C₁₅H₉BrCl₂O in #2
functional: r2SCAN+rVV10
E_above_hull: 230 meV atom⁻¹
E_coh: 5.18 eV atom⁻¹
ρ: 1.86 g/cm3

Ba₄GeIn₃ in #25
functional: DFT-r2SCAN
bulk modulus K: 25 GPa

Hf3ZrN3 in I-43m
functional: DFT-r2SCAN
5d orbital population per Hf atom (occupied states): 2.5
hafnium 5d band centre (filled states only, Fermi level at zero): -3.84 eV
4d orbital population per Zr atom (occupied states): 2.8
zirconium 4d band centre (filled states only, Fermi level at zero): -2.28 eV
2p orbital population per N atom (occupied states): 4.1
nitrogen 2p band centre (filled states only, Fermi level at zero): -5.62 eV

Ag₃Ba₄ in #166
functional: DFT-r2SCAN
minimum barium–silver bond distance d_min: 3.49 Å